Calculated properties

AlAgO3 (space group Pm-3m, cubic) by MACE-MPA-0 (machine-learned potential) (remark: without LO-TO splitting) -> ω_max(Γ) 666 cm-1
HfTiS6, atomically thin sheet, in-plane strain: +2%, biaxial by LDA -> theoretical energy gap 0.53 eV